First-principles data

Calculations on a hafnium–oxygen divacancy in monoclinic hafnium oxide (charge -1, spin 1/2, on the O site with 3 Hf at a mean 2.08 Å, about C1 symmetry) with DD-PBE0 on HSE06 geometries (remark: this charge is never the stable one) yield a net spin on all the Hf atoms of -0.02 electrons and a net spin on all the O atoms of 1.02 electrons.

With DD-PBE0 on HSE06 geometries, we obtain for a Hf vacancy in hafnon (hafnium silicate) (charge -3, spin 1/2, about Cs symmetry) (remark: this charge is never the stable one) a net spin on all the Hf atoms of -0.01 electrons, a net spin on all the O atoms of 1.01 electrons and a net spin on all the Si atoms of -0.01 electrons.

With PBEsol on HSE06 geometries, we obtain for interstitial O next to interstitial O in HfZrO4 [Pc] (polar orthorhombic phase, Hf and Zr in alternate (001) planes, charge +1, spin 1/2, about C1 symmetry) (remark: this charge is never the stable one) a net spin on all the Hf atoms of 0.00 electrons, a net spin on all the O atoms of 1.01 electrons and a net spin on all the Zr atoms of 0.00 electrons.